PtF6/Si2H6 thermal ALD process for PtSi on Si-terminated PtSi(011) (b < a < c), doses: 10 Pa for 2 s then 100 Pa for 10 s, with 5 s purges | a mean-field microkinetic model on RPBE//rev-vdW-DF2 (worse than guessing on published processes) (remark: this model missed its lab check; some by-products' volatility is assumed; saturation is unsure, as dense layers rebuild the surface; a dose's limit may be the assumed depth at some temperatures) | low-temperature edge of the ALD window for temperatures scanned from 50 to 400 °C: 350 °C | highest temperature of the ALD window, scanned from 50 to 400 °C: 400 °C
thermally activated ALD of Ru on ruthenium (0001) with a Ru(CH2CHCH2)2(η⁴-1,5-cod) half-cycle followed by the O2 half-cycle, doses: 10 Pa for 2 s then 100 Pa for 10 s, with 5 s purges, cod: 1,5-cyclooctadiene | a mean-field microkinetic model on optB88-vdW//rev-vdW-DF2 (worse than guessing on published processes) (remark: this model missed its lab check; the model has no sink for the precursor's carbon, so any that stays limits growth; near this end, the cycles swing, perhaps falsely, and their mean is taken) | low-temperature edge of the ALD window for temperatures scanned from 50 to 400 °C: 400 °C
thermal ALD Ir on Ir(111), pulse sequence IrH(PF3)4 → O3 → H2, doses: 10 Pa for 2 s then 100 Pa for 10 s then 100 Pa for 10 s, with 5 s purges | a mean-field microkinetic model on rev-vdW-DF2 (worse than guessing on published processes) (remark: this model missed its lab check; saturation is unsure, as dense layers rebuild the surface; rests on which adsorbates are assumed to crowd each other; the film may be impure) | low-temperature edge of the ALD window for temperatures scanned from 50 to 400 °C: 50 °C | highest temperature of the ALD window, scanned from 50 to 400 °C: 175 °C
plasma-free ALD of Rh metal on Rh(211) with [RhCl(CO)2]2 and O3, doses: 10 Pa for 2 s then 100 Pa for 10 s, with 5 s purges | a mean-field microkinetic model on r²SCAN+rVV10//rev-vdW-DF2 (worse than guessing on published processes) (remark: this model missed its lab check; every site acts as a step edge in the model; the model has no sink for the precursor's carbon, so any that stays limits growth; saturation is unsure, as dense layers rebuild the surface; the slab's lower magnetic state isn't used; near this end, the cycles swing, perhaps falsely, and their mean is taken; near this end, growth may be false, as it's under a layer whose volatility is assumed) | low-temperature edge of the ALD window for temperatures scanned from 50 to 400 °C: 200 °C
thermally activated (plasma-free) ALD of CoSi on CoSi(100) exposing both Co and Si, exposures in the order CoCl2, Si2Cl6, H2, doses: 10 Pa for 2 s then 100 Pa for 10 s then 100 Pa for 10 s, with 5 s purges | a mean-field microkinetic model on r²SCAN+rVV10//rev-vdW-DF2 (worse than guessing on published processes) (remark: this model missed its lab check; growth from the precursor alone may be false; some by-products' volatility is assumed; the slab's lower magnetic state isn't used; the window has gaps; a dose's limit may be the assumed depth at some temperatures) | low-temperature edge of the ALD window for temperatures scanned from 50 to 400 °C: 225 °C
TiSi2 deposition by thermal ALD on (111)-oriented, silicon-terminated C54 TiSi2 exposed to TiBr4 and then SiH4 in each cycle, doses: 10 Pa for 2 s then 100 Pa for 10 s, with 5 s purges | a mean-field microkinetic model on rev-vdW-DF2 (worse than guessing on published processes) (remark: this model missed its lab check; some by-products' volatility is assumed; saturation is unsure, as dense layers rebuild the surface; rests on which adsorbates are assumed to crowd each other; the window has gaps) | low-temperature edge of the ALD window for temperatures scanned from 50 to 400 °C: 100 °C | highest temperature of the ALD window, scanned from 50 to 400 °C: 400 °C
thermal ALD of RuSi on Ru/Si-terminated CsCl-type RuSi(110) from Ru(chd)(CO)3, then SiCl4, then H2, doses: 10 Pa for 2 s then 100 Pa for 10 s then 100 Pa for 10 s, with 5 s purges, chd: 1,3-cyclohexadiene | a mean-field microkinetic model on optB88-vdW//rev-vdW-DF2 (worse than guessing on published processes) (remark: this model missed its lab check; growth from the precursor alone may be false; the model has no sink for the precursor's carbon, so any that stays limits growth; some by-products' volatility is assumed) | low-temperature edge of the ALD window for temperatures scanned from 50 to 400 °C: 350 °C
MoI4/Si3H8 thermal ALD of MoSi2 (MoI4 dosed first) on Si-terminated t-MoSi2(112) (t = tetragonal), doses: 10 Pa for 2 s then 100 Pa for 10 s, with 5 s purges | a mean-field microkinetic model on r²SCAN+rVV10//rev-vdW-DF2 (worse than guessing on published processes) (remark: this model missed its lab check; growth from the precursor alone may be false; some by-products' volatility is assumed; saturation is unsure, as dense layers rebuild the surface; a dose's limit may be the assumed depth at some temperatures) | low-temperature edge of the ALD window for temperatures scanned from 50 to 400 °C: 200 °C | highest temperature of the ALD window, scanned from 50 to 400 °C: 400 °C
thermal ALD of RhAl on Al/Rh-terminated RhAl(110) from Rh(C2H4)2Cp, then Al(CH3)2Cl, then H2, doses: 10 Pa for 2 s then 100 Pa for 10 s then 100 Pa for 10 s, with 5 s purges | a mean-field microkinetic model on optB88-vdW//rev-vdW-DF2 (worse than guessing on published processes) (remark: this model missed its lab check; the model has no sink for the precursor's carbon, so any that stays limits growth) | low-temperature edge of the ALD window for temperatures scanned from 50 to 400 °C: 225 °C
thermal atomic layer deposition of Mo on Mo(321) from MoCl5 and SiH4, with MoCl5 dosed first, doses: 10 Pa for 2 s then 100 Pa for 10 s, with 5 s purges | a mean-field microkinetic model on r²SCAN+rVV10//rev-vdW-DF2 (worse than guessing on published processes) (remark: this model missed its lab check; every site acts as a step edge in the model; some by-products' volatility is assumed) | low-temperature edge of the ALD window for temperatures scanned from 50 to 400 °C: 250 °C | highest temperature of the ALD window, scanned from 50 to 400 °C: 400 °C
thermal ALD of NiSi2 on Si-terminated NiSi2(111) from NiCl2, then SiH3Cl, doses: 10 Pa for 2 s then 100 Pa for 10 s, with 5 s purges | a mean-field microkinetic model on optB88-vdW//rev-vdW-DF2 (worse than guessing on published processes) (remark: this model missed its lab check; growth from the precursor alone may be false; some by-products' volatility is assumed; saturation is unsure, as dense layers rebuild the surface; a dose's limit may be the assumed depth at some temperatures) | low-temperature edge of the ALD window for temperatures scanned from 50 to 400 °C: 275 °C | highest temperature of the ALD window, scanned from 50 to 400 °C: 325 °C
thermal ALD of RhSi on silicon-terminated RhSi(011) (MnP structure type, b < a < c) with [RhCl(CO)2]2 as the precursor followed by SiH3CH3 as the co-reactant, doses: 10 Pa for 2 s then 100 Pa for 10 s, with 5 s purges | a mean-field microkinetic model on r²SCAN+rVV10//rev-vdW-DF2 (worse than guessing on published processes) (remark: this model missed its lab check; growth from the precursor alone may be false; the model has no sink for the precursor's carbon, so any that stays limits growth; some by-products' volatility is assumed; saturation is unsure, as dense layers rebuild the surface; a dose's limit may be the assumed depth at some temperatures) | low-temperature edge of the ALD window for temperatures scanned from 50 to 400 °C: 325 °C